compound & symmetry & theory & calculated gap between filled and empty levels [eV] \\
\hline
rhombohedral ordered Hg$_{0.5}$Mg$_{0.5}$Se$_{0.5}$Te$_{0.5}$ & R3m & GGA-PBEsol & 0.000 \\
monoclinic In$_3$AlNP$_3$ & Cm & GGA-PBEsol & 0.000 \\